DFT (LDA) run on AgCrP2Se6, sheet, +3.6% uniaxial strain in its plane, at right angles to a shortest lattice vector finished: net magnetization = 0.30 μ_B/atom
DFT-PBEsol run on PdPt2Ni9 (P4/mmm) finished: net magnetization = 0.62 μ_B/atom
DFT-PBEsol run on FeBiCl (Pmn21) finished: net magnetization = 0.79 μ_B/atom
DFT-r2SCAN run on Zr2WVO8 (Cmmm), -1.5% biaxial strain in the (001) plane finished: net magnetization = 0.25 μ_B/atom